First-principles data

Q: What does r²SCAN+rVV10 give for the (010) surface of cotunnite hafnium dioxide (#62) (6.6 Å film) (remark: doubtful)?
A: The conduction band minimum below the vacuum level is 3.01 eV.
Measurements on HfO2 (phase not stated) find an electron affinity of 2.7 eV.

Task: estimate the DFT (PBEsol) result for the (10-10) surface of HfMo2N3 (#182) (4.3 Å film).
Answer: surface formation energy 2.72 J/m²

Task: estimate the DFT-LDA result for the (010) surface of In2AlF6 (C2/m) (3.6 Å film).
Answer: calculated energy gap 0.00 eV

Task: estimate the HSE06 hybrid DFT result for the (100) surface of YCo2Si2 (#139) (7.7 Å film).
Answer: calculated energy gap 0.00 eV

Task: estimate the r2SCAN meta-GGA result for the point defect In_Al^{0} (site 1 of 2) in InAl4N5 (#44) (50-atom cell, from the pure elements).
Answer: defect formation enthalpy ΔH_f 3.53 eV

Task: estimate the r²SCAN+rVV10 result for CaMnCl4 (#10) (remark: doubtful).
Answer: directionally averaged hole effective mass (harmonic mean) 1.886 m_0

Q: What does vdW-DF-C09 give for TaCoRu (#74) (remark: doubtful: it includes the strain energy of another functional's geometry)?
A: The TaCo2–TaRu2 mixing energy (Fd-3m endmembers as reference) is -7.542 meV/atom.

Q: What does HSE12 give for LaGe2NbO8 (#82)?
A: The calculated max. energy gap near E_F is 4.609 eV and the calculated HOMO-LUMO gap is 4.609 eV.

Q: What does DFT (PBEsol) give for a neutral Te vacancy (site 4 of 4) in ZnIn5Te8 (C2) (28-atom cell)?
A: The density of states N(E) averaged over approximately E_F ± 0.4 eV is 0.100 states/eV per atom.

Task: estimate the rMS-RPBEl result for the (110) surface of NbPdZn2 (P4/mmm) (4.1 Å film) (remark: doubtful).
Answer: density of states N(E) averaged over approximately E_F ± 0.2 eV 0.686 states/eV per atom

Task: estimate the r2SCAN meta-GGA result for the (11-20) surface of V2RhC (R3m) (5.7 Å film).
Answer: surface formation energy 3.00 J/m²

Task: estimate the BLYP result for the (110) surface of Mg4Rh5Ge (#123) (4.3 Å film) (remark: doubtful: it includes the strain energy of another functional's geometry).
Answer: surface formation energy 1.10 J/m²